Calculated properties

When Li7AsN4 (P42/nmc) is calculated with r²SCAN, the 4s orbital population per As atom (occupied states) is 1.1, the barycentre of the filled part of the As 4s band referenced to the valence band edge E_v is -12.98 eV, the 4p orbital population per As atom (occupied states) is 1.5, the barycentre of the filled part of the As 4p band referenced to the valence band edge E_v is -4.34 eV, the 2p orbital population per N atom (occupied states) is 4.7 and the barycentre of the filled part of the N 2p band referenced to the valence band edge E_v is -1.89 eV.

We ran r²SCAN on Zr₄VNi₄P₄ (I4/m, No. 87) and found that its 3p orbital population per P atom (occupied states) is 3.8 and its barycentre of the filled part of the P 3p band referenced to the Fermi energy is -4.77 eV.

When Na₃Ag₂Sn₄ (C2/m, No. 12) is calculated with r²SCAN, the 4d orbital population per Ag atom (occupied states) is 9.8, the barycentre of the filled part of the Ag 4d band referenced to the Fermi energy is -4.84 eV, the 5s orbital population per Sn atom (occupied states) is 1.5, the barycentre of the filled part of the Sn 5s band referenced to the Fermi energy is -7.34 eV, the 5p orbital population per Sn atom (occupied states) is 3.0 and the barycentre of the filled part of the Sn 5p band referenced to the Fermi energy is -2.41 eV.

We ran r²SCAN on Pb2ZnTeO6 (C2/m) and found that its 6s orbital population per Pb atom (occupied states) is 1.9, its barycentre of the filled part of the Pb 6s band referenced to the valence band edge E_v is -5.37 eV, its 6p orbital population per Pb atom (occupied states) is 0.9, its barycentre of the filled part of the Pb 6p band referenced to the valence band edge E_v is -3.16 eV, its 3d orbital population per Zn atom (occupied states) is 9.9 and its barycentre of the filled part of the Zn 3d band referenced to the valence band edge E_v is -4.72 eV.

We ran r²SCAN on K₂TlLaF₈ (P2/m, No. 10) and found that its 3p orbital population per K atom (occupied states) is 6.0, its barycentre of the filled part of the K 3p band referenced to the valence band edge E_v is -9.17 eV, its 6s orbital population per Tl atom (occupied states) is 0.7, its barycentre of the filled part of the Tl 6s band referenced to the valence band edge E_v is -4.25 eV, its 6p orbital population per Tl atom (occupied states) is 0.5 and its barycentre of the filled part of the Tl 6p band referenced to the valence band edge E_v is -2.29 eV.

We ran r²SCAN on Ti₁₀Sn₆B (P-31m, No. 162) and found that its 3d orbital population per Ti atom (occupied states) is 2.9, its barycentre of the filled part of the Ti 3d band referenced to the Fermi energy is -1.46 eV, its 5s orbital population per Sn atom (occupied states) is 1.4, its barycentre of the filled part of the Sn 5s band referenced to the Fermi energy is -7.98 eV, its 5p orbital population per Sn atom (occupied states) is 3.1 and its barycentre of the filled part of the Sn 5p band referenced to the Fermi energy is -2.91 eV.

We ran r²SCAN on Y₆AlS₄ (Cmcm, No. 63) and found that its 4d orbital population per Y atom (occupied states) is 2.1, its barycentre of the filled part of the Y 4d band referenced to the Fermi energy is -2.97 eV, its 3p orbital population per Al atom (occupied states) is 2.5, its barycentre of the filled part of the Al 3p band referenced to the Fermi energy is -1.58 eV, its 3p orbital population per S atom (occupied states) is 4.6 and its barycentre of the filled part of the S 3p band referenced to the Fermi energy is -5.38 eV.

When Na₃Y₂PuSe₆ (C2/m, No. 12) is calculated with r2SCAN+rVV10, the 4d orbital population per Y atom (occupied states) is 1.8, the 6d orbital population per Pu atom (occupied states) is 2.1, the 5f orbital population per Pu atom (occupied states) is 5.3, the barycentre of the filled part of the Pu 5f band referenced to the valence band edge E_v is -0.56 eV, the 4p orbital population per Se atom (occupied states) is 4.8 and the barycentre of the filled part of the Se 4p band referenced to the valence band edge E_v is -2.46 eV.